{"compound": "La2SnS5", "space_group": "Pbam", "system": "interstitial H, in the growth that favours it most", "method": "r²SCAN with HSE06 band edges", "charge-state +1 formation energy (EF at the VB maximum) [eV]": 0.24, "charge-state 0 formation energy (EF at the VB maximum) [eV]": 0.83}
{"compound": "tetragonal ordered Cd0.5Zn0.5Te", "space_group": "P-4m2, no. 115", "system": "In substituting for Cd, defect formation energy minimized over growth conditions", "method": "r²SCAN+rVV10 with HSE06 band edges", "charge-state +1 formation energy (EF at the VB maximum) [eV]": -0.71, "charge-state -1 formation energy (EF at the VB maximum) [eV]": 2.77}